Calculations on C_Si near the interface of 4H-SiC(11-20) capped with nitrided SiO2 (distance to interface 1: 3.7 Å, within 4H-SiC, site coordination: 4 C) with HSE (remark: one site in one model; one charge is only metastable; this method missed its lab check) yield a transition level above valence band of 4H-SiC (0/-1) of 3.18 eV, a transition level below conduction band of 4H-SiC (0/-1) of -0.04 eV, a transition level above valence band of amorphous SiO2 (0/-1) of 5.71 eV, a transition level below conduction band of amorphous SiO2 (0/-1) of 1.76 eV, a transition level above valence band of 4H-SiC (-1/-2) of 3.40 eV and a transition level below conduction band of 4H-SiC (-1/-2) of -0.26 eV.